When ordered Rb₀.₅K₀.₅TlBrCl (P2/m) is calculated with GGA-PBEsol, the mean electron mass is 0.44 electron masses.
When Ga3B2NP4 (R3m) is calculated with PET-MAD-S 1.6 (machine-learned potential), the energy of formation is -0.27 eV per atom.
When vanadium monoselenide (P6₃/mmc) (biaxial ε∥ = -1.6%, (0001) plane) is calculated with HSE (remark: not the ground state), the largest spin moment on one atom is 2.726 μB, the energy relative to the unstrained cell is 4.834 meV/atom and the mean in-plane stress, positive in tension is -2.523 GPa.
We ran vdW-DF-cx on niobium arsenide (P6̄m2) and found that its density of states within about 0.2 eV of the Fermi level is 0.197 states/eV per atom and its mean Fermi velocity is 3.311 10⁵ m/s.
When ordered SrSn₂Te₂.₅S₀.₅ (C2/m) is calculated with r²SCAN, the mean electron mass is 0.16 electron masses.
We ran r²SCAN on Br₆In₂KSc (R3) (remark: without LO-TO splitting) and found that its top optical phonon is 226 cm⁻¹.
We ran r2SCAN+D3(BJ) on AsBr₄Sb₃Te₄ (Cm) and found that its bulk modulus is 19 GPa.
When CsInTe₂ (C2) is calculated with DFT-LDA, the mean electron mass is 0.93 electron masses.